DFT results

Task: estimate the r2SCAN+rVV10 result for MoO2Cl2 adsorbed on a full inhibitor layer of (dimethylamino)trimethylsilane (bound by SiMe3(NMe2) + H* → SiC3H9* + C2H7N; 2.8 per nm²), less one molecule per cell, on a-SiO2 slab with 4.1 surface OH per nm² (supercell area of 1.45 nm²) (remark: one patch of a glass that a learned potential made; the slab has a lower form).
Answer: shortest distance from the molecule's Mo to the surface's O 2.41 Å, height of the precursor's Mo above the undisturbed layer's top heavy atom 0.1 Å and net Bader charge of the adsorbed molecule -0.07 e